Calculated properties

## LuIrAl (P-62m, #189), (0001) plane strained biaxially by -1.2%
PET-OMAD-S (machine-learned potential) results
remark: without LO-TO splitting
maximum zone-center phonon frequency (no LO-TO splitting): 360 cm-1

## Al3VC2P2 (P-3m1)
PBEsol results
remark: without LO-TO splitting
maximum zone-center phonon frequency (no LO-TO splitting): 600 cm-1